With r²SCAN on HSE06 geometries, we obtain for interstitial Ir (Ir<sub>i</sub>) in hexagonal GaN (charge +2, spin 1/2, about Cs symmetry, nucleus: Ga with 4 N at 1.90 to 1.92 Å, 3.49 Å from the atom with the most spin) (remark: this charge is never the stable one; the isotropic part lacks core polarization; in a test radical the isotropic part was over 25% off the all-electron value) an isotropic ⁶⁹Ga hyperfine coupling a of 1.74 MHz and an axial ⁶⁹Ga hyperfine coupling b (A∥ = a + 2b) of 5.77 MHz.
With PBEsol on HSE06 geometries, we obtain for the In-S pair (In<sub>Ga</sub>–S<sub>O</sub>) in beta-Ga<sub>2</sub>O<sub>3</sub> (No. 12) (charge +1, spin 1/2, on the O site with 3 Ga at a mean 1.91 Å and the Ga site with 6 O at a mean 2.00 Å, about C1 symmetry, nucleus: Ga with 6 O at 1.92 to 2.06 Å, 3.17 Å from the atom with the most spin) (remark: this charge is never the stable one; the isotropic part lacks core polarization) an isotropic ⁶⁹Ga hyperfine coupling a of -25.4 MHz and an axial ⁶⁹Ga hyperfine coupling b (A∥ = a + 2b) of -0.33 MHz.